* AuScO2 in R-3m, Sn substituting for Sc, 1 in 7: GGA-PBEsol substitution energy 6.4 eV
* fluorite-type PtGa2 in Fm-3m, Pb substituting for Pt, 1 in 8: GGA-PBEsol (remark: doubtful) substitution energy 2.2 eV
* Zr$_2$CN in R$\bar{3}$m, substitutional O on the N site, 1-in-7 replacement: r²SCAN substitution energy -1.9 eV
* Mo$_2$WZrSi$_4$ in Pmm2, substitutional Ta on the W site, 1-in-4 replacement: GGA-PBE substitution energy -0.5 eV
* zincblende GaN in F$\bar{4}$3m, substitutional Sn on the N site, 1-in-27 replacement: GGA-PBEsol (remark: doubtful: it includes the strain energy of another functional's geometry) substitution energy 7.4 eV
* Ge$_5$Si in Cm, substitutional Sb on the Ge site (next to 2 Ge and 2 Si), 1-in-25 doping, with +1% equibiaxial strain parallel to (001): LAK (remark: doubtful: it includes the strain energy of another functional's geometry) substitution energy 1.3 eV
* CSi$_3$ in P$\bar{4}$m2, substitutional P on the Si site (next to 2 C), 1-in-24 replacement: GGA-PBEsol substitution energy 0.6 eV
* GeSc2Sb2Te7 in P3m1, As substituting for Te (site 3 of 7), 1 in 21: rVV10 substitution energy 1.4 eV
* Al$_5$Ti$_3$ in Pmmm, substitutional Sn on the Al site (site 1 of 4), 1-in-20 replacement: GGA-PBE (remark: doubtful: it includes the strain energy of another functional's geometry) substitution energy 0.5 eV
* ordered Sc$_{0.75}$Al$_{0.25}$N in Cmmm, substitutional Ge on the N site (next to 1 Al and 5 Sc), 1-in-16 replacement: r²SCAN substitution energy 8.0 eV
* Ga$_4$Ru$_3$ in P$\bar{1}$, substitutional Hg on the Ga site (6-fold site), 1-in-20 doping, with -0.5% equibiaxial strain parallel to (100): r²SCAN (remark: doubtful: it includes the strain energy of another functional's geometry) substitution energy 1.1 eV
* Zn$_2$CdSe$_3$ in P3m1, substitutional Bi on the Se site (next to 3 Cd and 1 Zn), 1-in-12 replacement: PET-OMat-S (machine-learned potential) substitution energy 2.6 eV
* GeSi$_2$N$_4$ in Pm, substitutional S on the N site (site 5 of 8), 1-in-16 replacement: MACE-MPA-0 (machine-learned potential) substitution energy 2.6 eV
* Sb4AsPS4 in Cm, Te substituting for S (site 4 of 4), 1 in 12: SevenNet-l3i5+D3(BJ) (machine-learned potential) substitution energy 0.6 eV
* rocksalt YSe, substitutional S on the Se site, 1-in-16 replacement: r²SCAN substitution energy -0.5 eV
* HfSiSe in P4/nmm, substitutional Br on the Se site, 1-in-16 doping, with -1% equibiaxial strain parallel to (001): AM05 (remark: doubtful: it includes the strain energy of another functional's geometry) substitution energy 0.8 eV
* zincblende InP in F$\bar{4}$3m, substitutional As on the P site, 1-in-16 replacement: revTPSS (remark: doubtful: it includes the strain energy of another functional's geometry) substitution energy 0.0 eV
* costibite CoSbS, substitutional Ga on the Co site, 1-in-8 replacement: GGA-PBEsol substitution energy 1.4 eV
* RuVN in I$\bar{4}$m2, substitutional Se on the N site (next to 2 Ru and 4 V), 1-in-10 replacement: GGA-PBE substitution energy 2.7 eV
* ordered In$_{0.5}$Al$_{0.5}$N in R3m, substitutional Zn on the In site, 1-in-7 replacement: MACE-MPA-0 (machine-learned potential) substitution energy 0.3 eV
* BeCdSeTe in P3m1, substitutional I on the Se site, 1-in-9 replacement: PBEsol+D3(BJ) (remark: doubtful: it includes the strain energy of another functional's geometry) substitution energy 1.4 eV
* CdNaP in P6$_3$mc, substitutional In on the Cd site, 1-in-8 replacement: r²SCAN (remark: doubtful: it includes the strain energy of another functional's geometry) substitution energy 0.3 eV
* Mg2SnSiN4 in I-4, Zn substituting for Mg (site 1 of 2), 1 in 8: LDA (remark: doubtful: it includes the strain energy of another functional's geometry) substitution energy 1.5 eV
* TiTaSi2 in Immm, Ge substituting for Si, 1 in 16: GGA-PBE substitution energy 0.3 eV
* 2H-AlN, substitutional Ga on the Al site, 1-in-24 replacement: TPSS (remark: doubtful: it includes the strain energy of another functional's geometry) substitution energy 2.0 eV
* NbSiAs in P4/nmm, substitutional Ta on the Nb site, 1-in-8 replacement: r²SCAN substitution energy 0.3 eV
* HgZnS2 in P3m1, In substituting for Hg (site 2 of 3), 1 in 9: PET-OMat-S (machine-learned potential) substitution energy -0.8 eV
* skutterudite CoP$_3$, substitutional Ru on the Co site, 1-in-8 replacement: revPBE (remark: doubtful: it includes the strain energy of another functional's geometry) substitution energy 0.4 eV
* KZnP in P63/mmc, In substituting for Zn, under -1% of biaxial strain in the (0001) plane, 1 in 8: GGA-PBE substitution energy 1.4 eV
* TlCsClBr in P4mm, substitutional Pb on the Tl site, 1-in-8 replacement: GGA-PBE (remark: doubtful) substitution energy 1.6 eV
* ordered Hf$_{0.75}$Zr$_{0.25}$C in Pmmm, substitutional vanadium on the Zr site, 1-in-4 replacement: r2SCAN+SOC (remark: doubtful: it includes the strain energy of another functional's geometry) substitution energy 1.9 eV
* rocksalt CdS, substitutional In on the Cd site, 1-in-16 replacement: PBE+D3(BJ) (remark: doubtful: it includes the strain energy of another functional's geometry) substitution energy -0.2 eV